AuCd₄ [I4/mmm] was studied in HSE12s (remark: doubtful: it relaxed to a cell whose proportions differ from the given one's by over 8%), where its density of states within about 0.2 eV of the Fermi level equals 0.292 states/eV per atom.
V3Hf4Ga [Pmmm] was studied in PBEsol, where its formation energy equals 0.0 eV/atom.
Cr₃Al₂Ga₂ [Cmmm] was studied in r2SCAN, where its density of states within about 0.2 eV of the Fermi level equals 0.435 states/eV per atom, its spin polarisation near the Fermi level equals 10.87 % and its largest spin moment on one atom equals 3.186 μB.
Within MACE-MPA-0 (machine-learned potential), Ag4Mg5Al [P4/mmm] is found to have a formation energy of -0.2 eV/atom.
TaMo₃ [Immm] was studied in mBEEF, where its density of states within about 0.2 eV of the Fermi level equals 0.466 states/eV per atom and its mean Fermi velocity equals 7.768 10⁵ m/s.
Within AM05, NaAlW2O8 [P-3m1] (remark: doubtful) is found to have a hole mass (harmonic mean over directions) of 2.411 m_e.
Within PBEsol+D3(BJ), CsSbH [C2/m] is found to have a calculated band gap of 0.3 eV.
Within GAM, HfNi₇ [P6̄m2] is found to have a formation energy of -0.1 eV/atom.
Within BEEF-vdW, PbPd6Bi [P4/mmm] is found to have a formation energy of -0.3 eV/atom.
AgCu₂AsSe₃S [Cm] was studied in MACE-MPA-0 (machine-learned potential), where its formation energy equals -0.1 eV/atom.
Within r2SCAN, Sc₃Pd₂In₄ [P6̄] is found to have a bulk modulus of 93 GPa.
Within PBEsol, Rb2NaHoF6 [I4/m] is found to have a volume of 17 Å³/atom.